First-principles data

rhombohedral CdMgO2 (R-3m, #166) was studied in r2SCANh, where its magnetic moment per atom equals 0.0 μB per atom.
rhombohedral Al2Pt7La3 (R-3m, #166) was studied in PBE, where its magnetic moment per atom equals 0.0 μB per atom.
Within r2SCAN, montroydite (HgO) (Pnma, #62) is found to have a magnetic moment per atom of 0.0 μB per atom.
Within r2SCAN+U, tetragonal MnY2O4 (I4/mmm, #139) is found to have a magnetic moment per atom of 0.0 μB per atom.
KAg2TaS4 (I-42m) was studied in r2SCAN, where its magnetic moment per atom equals 0.0 μB per atom.
tetragonal Al2LiNaSe4 (I-4, #82) was studied in HSEsol, where its magnetic moment per atom equals 0.0 μB per atom.
Within r2SCAN, PbFCl-type BaHCl is found to have a magnetic moment per atom of 0.0 μB per atom.
Within r2SCAN+rVV10, triclinic MgH2F10B2 (P-1, #2) is found to have a magnetic moment per atom of 0.0 μB per atom.
Within r2SCAN, hexagonal Re2B (P6_3/mmc, #194) is found to have a magnetic moment per atom of 0.0 μB per atom.
rhombohedral U2Y2S3 (R-3m, #166) was studied in r2SCAN, where its magnetic moment per atom equals 0.0 μB per atom.
orthorhombic AlCsBr4 (Pnma, #62) was studied in r2SCAN+rVV10, where its magnetic moment per atom equals 0.0 μB per atom.
Within r2SCAN+U, tetragonal CoNiKF6 (P4_2/mmc, #131) is found to have a magnetic moment per atom of 0.0 μB per atom.
Within PBE, ZrCuSiP (P4/nmm) is found to have a magnetic moment per atom of 0.0 μB per atom.
Within optB86b-vdW, rhombohedral POI3 (R3m, #160) is found to have a magnetic moment per atom of 0.0 μB per atom.
rhombohedral Na3Sc2B3O9 (R-3c, #167) was studied in r2SCAN, where its magnetic moment per atom equals 0.0 μB per atom.
Within r2SCAN, orthorhombic BeTa3TiB (Aem2, #39) is found to have a magnetic moment per atom of 0.0 μB per atom.
trigonal Ba2XeO6 (P-3m1, #164) was studied in PBE, where its magnetic moment per atom equals 0.0 μB per atom.
Ni3Ti-type Pt3Ti was studied in r2SCAN, where its magnetic moment per atom equals 0.0 μB per atom.
Within r2SCAN+U, orthorhombic VThO3 (Pnma, #62) is found to have a magnetic moment per atom of 0.0 μB per atom.
hexagonal VHgCl3 (P6_3/mmc, #194) was studied in r2SCAN+U, where its magnetic moment per atom equals 0.0 μB per atom.
CsAgF3 perovskite (I4/mcm) was studied in PBE, where its magnetic moment per atom equals 0.0 μB per atom.
tetragonal BeMnSrAs2 (P4/nmm, #129) was studied in r2SCAN+rVV10, where its magnetic moment per atom equals 0.0 μB per atom.
K2NaInP2 (Ibam) was studied in HSE06, where its magnetic moment per atom equals 0.0 μB per atom.
Within r2SCAN, hexagonal CoRe4Hf9 (P6_3/mmc, #194) is found to have a magnetic moment per atom of 0.0 μB per atom.